Computed values

When orthorhombic CsI2Br (space group Pnma, No. 62) is calculated with r2SCAN+rVV10, the shear modulus is 6.1 GPa, the Young's modulus is 15.5 GPa, the Poisson ratio is 0.28, the density is 4.55 g/cm³, the hydrostatic bulk modulus is 11.9 GPa and the universal anisotropy index is 0.80.

When SeS (space group P212121) is calculated with HSE06, the calculated band gap is 2.10 eV.